First-principles data

When Cs4RbCuO2Se [#123] is calculated with r2SCAN+rVV10, the hole mass (in the ab plane) is 1.8 m_e and the hole mass (along c) is 50 m_e.
When HgFeNpO6 [#102] is calculated with r2SCAN+U, the hole mass (in the ab plane) is 5.6 m_e and the hole mass (along c) is 1.5 m_e.
We ran r2SCAN+rVV10 on K3CeU2Se6 [#12] and found that its hole mass (along a) is 2.3 m_e and its hole mass (along b) is 2.3 m_e.
We ran r2SCAN+rVV10 on C14H12O5S [#2] and found that its hole mass (at 4° from [110]) is 12 m_e and its hole mass (at 7° from [1−10]) is 46 m_e.